DFT results

At the PET-MAD-S 1.6 (machine-learned potential) level, Al3BN4 [P-6m2] (remark: doubtful: it includes the strain energy of another functional's geometry) shows an energy of mixing from BN and AlN in the P-6m2 structure of 457.5 meV/atom.

According to DFT (LDA), AlBN2 [Amm2] (remark: doubtful: it relaxed to a cell whose proportions differ from the given one's by over 8%) has an energy of mixing from BN and AlN in the P-6m2 structure of 213.2 meV/atom.

According to rVV10, AlB3N4 [#187] (remark: doubtful: the cell and its end members may not have kept one structure) has an energy of mixing from BN and AlN in the P-6m2 structure of 596.0 meV/atom.